DFT-PBEsol gives cubic intermetallic PtTi (P2$_1$3, No. 198) a formation energy of -0.79 eV/atom.
DFT (LDA) predicts that Y2Cd3Si2 (C2/m) (remark: doubtful: it includes the strain energy of another functional's geometry) has a formation energy of -0.49 eV/atom.
DFT (r2SCAN) gives Ba2IrNiO6 (Fm-3m) (remark: doubtful: the cell isn't fully relaxed) a formation energy of -1.94 eV/atom.
DFT-PBEsol gives tetragonal intermetallic ScMnAu$_2$ (P4/mmm, No. 123) (remark: not the ground state) a formation energy of -0.35 eV/atom.
r²SCAN+D3(BJ) predicts that hexagonal W$_3$TaS$_8$ (tungsten tantalum sulfide) (P-6m2, No. 187) (remark: doubtful: it includes the strain energy of another functional's geometry) has a formation energy of -1.07 eV/atom.
DFT (r2SCAN) gives monoclinic Cs$_4$TiO$_4$ (cesium orthotitanate) (C2/m, No. 12) a formation energy of -1.83 eV/atom.
vdW-DF2 gives tetragonal TaWNb$_2$Si$_4$Sb$_4$ (I4mm, No. 107) a formation energy of 0.10 eV/atom.
r²SCAN+rVV10 gives tetragonal TaCoSi (tantalum cobalt silicide) (P-42m, No. 111) a formation energy of -0.25 eV/atom.
hybrid DFT (HSE06) gives orthorhombic intermetallic MnPt$_4$Cu$_3$ (Pmmm, No. 47) a formation energy of -0.38 eV/atom.
DFT-PBEsol predicts that monoclinic CdTiP$_2$O$_8$ (C2/m, No. 12) has a formation energy of -2.37 eV/atom.
hybrid DFT (HSE06) predicts that LaMnAl6 (P4/mmm) (spins ferromagnetic) (remark: doubtful: it includes the strain energy of another functional's geometry) has a formation energy of -0.23 eV/atom.
DFT (r2SCAN) predicts that hexagonal Mn$_3$Se$_4$ (manganese selenide) (P6$_3$/m, No. 176) (spin-polarized, FM) has a formation energy of -0.76 eV/atom.
SCAN predicts that trigonal WMo$_2$Se$_2$Te$_4$ (P3m1, No. 156) (remark: doubtful: it includes the strain energy of another functional's geometry) has a formation energy of -0.33 eV/atom.
DFT (r2SCAN) gives Ga3As2Sb (P-3m1) a formation energy of -0.02 eV/atom.
WC gives MgSc2CSn (P4/mmm) a formation energy of -0.64 eV/atom.
DFT-PBEsol gives cubic intermetallic TiRuRhTl (F-43m, No. 216) a formation energy of -0.27 eV/atom.